Calculated properties

trigonal ordered Cd0.5Zn0.5Se [P3m1, no. 156], (11-20) surface plane, 4.1 Å slab | PET-MAD-S 1.6 (machine-learned potential) | surface energy σ: 0.29 J m-2
trigonal Al5GaN6 [P31m, no. 157], (10-10) surface plane, 9.4 Å slab | PET-OMat-S (machine-learned potential) | surface energy σ: 2.25 J m-2
Al3BAs4 [R3m], (11-20) surface, 9.6 Å film | DFT-LDA | surface energy σ: 0.72 J m-2
anti-K2NiF4-type Ca4P2O, (100) surface plane, 6.8 Å slab | DFT (PBE) | surface energy σ: 0.96 J m-2
monoclinic MoP2 [C2/m, no. 12], (100) surface plane, 3.7 Å slab | MACE-MPA-0 (machine-learned potential) | surface energy σ: 1.41 J m-2
antifluorite Li2Te [Fm-3m], (111) surface, 3.7 Å film | DFT (PBE) (remark: doubtful: it includes the strain energy of another functional's geometry) | surface energy σ: 0.25 J m-2
monoclinic Al2Ge2O7 [C2/c, no. 15], (001) surface plane, 13.7 Å slab | SevenNet-0 (machine-learned potential) | surface energy σ: 1.12 J m-2
rock-salt PbSe [Fm-3m], (110) surface, 13.2 Å film | DFT (PBE) | surface energy σ: 0.29 J m-2
orthorhombic NiCu5 [Cmmm, no. 65], (010) surface plane, 5.3 Å slab | optB88-vdW (remark: doubtful: it includes the strain energy of another functional's geometry) | surface energy σ: 1.89 J m-2
orthorhombic ordered RuGe0.5Si0.5 [Pmn2_1, no. 31], (010) surface plane, 11.7 Å slab | PET-OMAD-S (machine-learned potential) | surface energy σ: 2.21 J m-2
Ga2Al2SiO8 [C2/m], (001) surface, 7.4 Å film | DFT (PBEsol) | surface energy σ: 1.58 J m-2
rhombohedral CuAl3 [R-3m, no. 166], (11-20) surface plane, 7.1 Å slab | SevenNet-0 (machine-learned potential) | surface energy σ: 0.83 J m-2